Formula & Symmetry & Case & Theory & Remark & Result & lab value \\
\hline
Mg$_{3}$Ti$_{2}$O$_{7}$ & P-1, No. 2 & H in an interstitial position & the study of a defect in HSE06 (with r²SCAN's lattice and size correction) & - & H$_{i}$ donor depth below the CBM, calculated with the HSE06 hybrid functional 0.85 eV; acceptor transition level of the defect above the valence band maximum (HSE06) 4.79 eV; HSE06-calculated depth ΔE of the deepest defect level from the closer of E$_{c}$ and E$_{v}$ 0.85 eV; formation energy of interstitial H⁺ at the valence band maximum (HSE06, relative to H$_{2}$ gas) -2.44 eV & - \\
Ti$_{8}$P$_{9}$ & P6$_{3}$/mmc, No. 194 & (10-13) facet & r²SCAN & perhaps lowered by a distortion & surface energy 1.45 J/m2 & - \\
Ni$_{11}$Mn$_{2}$O$_{13}$ & P-1, No. 2 & - & r²SCAN+U & - & ρ 6.55 g/cm^3; decomposition energy ΔE$_{d}$ (compound minus competing phases) 7 meV atom⁻¹ & - \\
3R-ZrCl2 & R3m & - & HSE06+D3 & - & E$_{form}$ -1.94 eV per atom & ZrCl2 (phase not stated): formation enthalpy = -120 kcal/mol (single crystal, 298.15 K) \\